DFT results

monoclinic zirconia (space group #14), Cu substitutional on Zr (Cu_Zr), charge 0, spin 1/2, about C1 symmetry | PBEsol on HSE06 geometries | total spin population on the Cu atoms 0.00 electrons | total spin population on the O atoms 1.02 electrons | total spin population on the Zr atoms -0.03 electrons